Calculated properties

## polar Pca2₁ phase of ZrO₂ with 6.25 cat.% Y and 6.25 cat.% Ta, film orientation (001), -2% biaxial strain, single quasi-random Zr₂₈Y₂Ta₂O₆₄ supercell, lowest unconstrained path located for switching 32 formula units
r2SCAN+rVV10 results
remark: not checked against measurements
barrier height for polarization switching: 30.1 meV per formula unit

## wurtzite Al0.75Sc0.25N with Y on 8.33% of the cation sites, (0001) film at +1% biaxial strain, one quasi-random Al32Sc12Y4N48 cell, uniform polarization reversal through the layered hexagonal structure
r2SCAN+rVV10 results
remark: not checked against measurements
barrier height for polarization switching: 214.0 meV per formula unit
energy of the polarization-reversed state with respect to the starting state, for a fixed dopant arrangement: 14.1 meV per formula unit

## w-Al₀.₈₃Sc₀.₁₇N:La with La at 12.5% of cation sites, zero stress, single Al₃₄Sc₈La₆N₄₈ SQS, homogeneous polarization switching via the nonpolar h-BN-like phase
r2SCAN+rVV10 results
remark: not checked against measurements
barrier height for polarization switching: 197.2 meV per formula unit
energy of the polarization-reversed state with respect to the starting state, for a fixed dopant arrangement: 3.4 meV per formula unit
ferroelectric polarization P_s along c, half of the total reversal 2P_s: 112.5 μC cm⁻²

## Gd-doped polar orthorhombic ZrO₂ (Pca2₁) with Gd on 6.25% of cation sites and charge-compensating vacancies on 1.56% of O sites, zero external stress, one special quasi-random Zr₃₀Gd₂O₆₃ cell, domain-wall-free switching with interchange of the spacer and polar layers
LDA results
remark: not checked against measurements
barrier height for polarization switching: 16.8 meV per formula unit
energy of the polarization-reversed state with respect to the starting state, for a fixed dopant arrangement: 8.5 meV per formula unit
ferroelectric polarization P_s along c, half of the total reversal 2P_s: 49.6 μC cm⁻²

## polar orthorhombic (Pca21) Hf0.75Zr0.25O2, stress-free, one quasi-random Hf24Zr8O64 cell, uniform polarization reversal with the polar and spacer layers swapping roles
r²SCAN results
remark: not checked against measurements; another path to the same state is lower
barrier height for polarization switching: 66.9 meV per formula unit

## Sc-doped polar orthorhombic ZrO₂ (Pca2₁) with Sc on 6.25% of cation sites and charge-compensating vacancies on 1.56% of O sites, uniform switching with polar-spacer interchange, (111) film, ε_biax = -1%, one quasirandom Zr₃₀Sc₂O₆₃ cell
HSE06 on r2SCAN+rVV10 geometries results
remark: not checked against measurements
barrier height for polarization switching: 36.7 meV per formula unit

## wurtzite AlN with In on 8.33% of the cation sites, stress-free, one quasi-random Al44In4N48 cell, lowest unconstrained path found for polarization reversal in 48 formula units
r²SCAN results
remark: not checked against measurements
barrier height for polarization switching: 88.7 meV per formula unit

## Y-doped polar orthorhombic ZrO₂ (Pca2₁) with Y on 6.25% of cation sites and charge-compensating vacancies on 1.56% of O sites, 0 GPa, one Zr₃₀Y₂O₆₃ quasirandom supercell, spatially uniform +P to −P switching, tetragonal pathway
HSE06 on r2SCAN+rVV10 geometries results
remark: not checked against measurements
barrier height for polarization switching: 30.5 meV per formula unit

## polar orthorhombic (Pca21) ZrO₂ with Ti on 25% of the cation sites, zero external stress, single Zr₂₄Ti₈O₆₄ SQS cell, concerted ferroelectric switching by O migration across the cation layers via Pbcm
r2SCAN+rVV10 results
remark: not checked against measurements
barrier height for polarization switching: 91.7 meV per formula unit
energy of the polarization-reversed state with respect to the starting state, for a fixed dopant arrangement: -1.7 meV per formula unit
ferroelectric polarization P_s along c, half of the total reversal 2P_s: 79.2 μC cm⁻²

## W-substituted orthorhombic Pca2_1 Hf₀.₅Zr₀.₅O₂ (W on 12.5% of cation sites) compensated by vacancies on 6.25% of cation sites, zero external stress, single Zr₁₄Hf₁₂W₄O₆₄ SQS cell, concerted ferroelectric switching by O migration across the cation layers via Pbcm
r2SCAN+rVV10 results
remark: not checked against measurements; the polar phase is strongly distorted; the band's highest image may be no saddle
barrier height for polarization switching: 184.5 meV per formula unit

## Pca2_1 ZrO₂:(Y,Ce) with 6.25% Y and 3.12% Ce on the cation sublattice and 1.56% charge-compensating V_O on the O sublattice, 0 GPa, one Zr₂₉Y₂CeO₆₃ quasirandom supercell, lowest of the unconstrained ferroelectric switching paths found, 32 formula units
HSE06 on r2SCAN+rVV10 geometries results
remark: not checked against measurements
barrier height for polarization switching: 25.7 meV per formula unit

## w-Al₀.₆₇Sc₀.₃₃N:Lu with Lu at 4.17% of cation sites, 0 GPa, one Al₃₀Sc₁₆Lu₂N₄₈ quasirandom supercell, lowest of the unconstrained ferroelectric switching paths found, 48 formula units
r²SCAN results
remark: not checked against measurements
barrier height for polarization switching: 60.0 meV per formula unit

## w-GaN:Sc with Sc at 50% of cation sites, zero stress, single Ga₂₄Sc₂₄N₄₈ SQS, homogeneous polarization switching via the nonpolar h-BN-like phase
r2SCAN+rVV10 results
remark: not checked against measurements
barrier height for polarization switching: 78.8 meV per formula unit
energy of the polarization-reversed state with respect to the starting state, for a fixed dopant arrangement: 1.8 meV per formula unit

## Zn-Si co-doped wurtzite AlN with 25% Zn and 25% Si on the cation sites, zero stress, single Al₂₄Zn₁₂Si₁₂N₄₈ SQS, homogeneous polarization switching via the nonpolar h-BN-like phase
r2SCAN+rVV10 results
remark: not checked against measurements
barrier height for polarization switching: 392.5 meV per formula unit
energy of the polarization-reversed state with respect to the starting state, for a fixed dopant arrangement: 10.5 meV per formula unit
ferroelectric polarization P_s along c, half of the total reversal 2P_s: 139.6 μC cm⁻²

## Mg-doped polar orthorhombic Hf₀.₅Zr₀.₅O₂ (Pca2₁) with Mg on 3.12% of cation sites and charge-compensating vacancies on 1.56% of O sites, film orientation (111), +3% biaxial strain, single quasi-random Zr₁₆Hf₁₅MgO₆₃ supercell, lowest unconstrained path located for switching 32 formula units
HSE06 on r2SCAN+rVV10 geometries results
remark: not checked against measurements
barrier height for polarization switching: 28.6 meV per formula unit

## polar orthorhombic HfO₂ (space group Pca2₁), (011) film, +2% biaxial strain, homogeneous switching via the tetragonal phase
GGA-PBEsol results
remark: not checked against measurements; the tetragonal structure is distorted
barrier height for polarization switching: 73.9 meV per formula unit
ferroelectric polarization P_s along c, half of the total reversal 2P_s: 48.9 μC cm⁻²

## w-Ga₀.₇₅Sc₀.₂₅N:In with In at 2.08% of cation sites, 0 GPa, one Ga₃₅Sc₁₂InN₄₈ quasirandom supercell, lowest of the unconstrained ferroelectric switching paths found, 48 formula units
r2SCAN+rVV10 results
remark: not checked against measurements
barrier height for polarization switching: 94.7 meV per formula unit

## polar orthorhombic (Pca21) Hf₀.₅Zr₀.₅O₂ with Ce on 9.38% of the cation sites, 0 GPa, one Zr₁₅Hf₁₄Ce₃O₆₄ quasirandom supercell, spatially uniform +P to −P switching, tetragonal pathway
HSE06 on r2SCAN+rVV10 geometries results
remark: not checked against measurements
barrier height for polarization switching: 41.8 meV per formula unit

## w-Al₀.₇₅Sc₀.₂₅N:Y with Y at 12.5% of cation sites, 0 GPa, one Al₃₀Sc₁₂Y₆N₄₈ quasirandom supercell, lowest of the unconstrained ferroelectric switching paths found, 48 formula units
GGA-PBEsol results
remark: not checked against measurements
barrier height for polarization switching: 49.0 meV per formula unit

## wurtzite GaN in which Zn replaces 8.33% of the cations and O replaces 8.33% of the anions, 0 GPa, one Ga₄₄Zn₄N₄₄O₄ quasirandom supercell, lowest of the unconstrained ferroelectric switching paths found, 48 formula units
r²SCAN results
remark: not checked against measurements
barrier height for polarization switching: 107.0 meV per formula unit

## polar orthorhombic (Pca21) HfO₂ with Ti on 6.25% of the cation sites, film orientation (111), -3% biaxial strain, single quasi-random Hf₃₀Ti₂O₆₄ supercell, lowest unconstrained path located for switching 32 formula units
LDA results
remark: not checked against measurements; the path passes a structure below both polar states
barrier height for polarization switching: 16.5 meV per formula unit

## Pb-doped polar orthorhombic ZrO₂ (Pca2₁) with Pb on 9.38% of cation sites and charge-compensating vacancies on 4.69% of O sites, 0 GPa, one Zr₂₉Pb₃O₆₁ quasirandom supercell, lowest of the unconstrained ferroelectric switching paths found, 32 formula units
r2SCAN+rVV10 results
remark: not checked against measurements
barrier height for polarization switching: 40.6 meV per formula unit

## wurtzite AlN with Sc on 50% of the cation sites, with the dopants filling adjacent basal planes in turn, stress-free, Al24Sc24N48 cell, uniform polarization reversal through the layered hexagonal structure
r²SCAN results
remark: not checked against measurements
barrier height for polarization switching: 42.2 meV per formula unit
energy of the polarization-reversed state with respect to the starting state, for a fixed dopant arrangement: 0.0 meV per formula unit

## Na-Ga co-doped wurtzite ZnO with 25% Na and 25% Ga on the cation sites, zero stress, single Zn₂₄Na₁₂Ga₁₂O₄₈ SQS, homogeneous polarization switching via the nonpolar h-BN-like phase
GGA-PBEsol results
remark: not checked against measurements
barrier height for polarization switching: 58.5 meV per formula unit
energy of the polarization-reversed state with respect to the starting state, for a fixed dopant arrangement: -2.7 meV per formula unit
ferroelectric polarization P_s along c, half of the total reversal 2P_s: 78.5 μC cm⁻²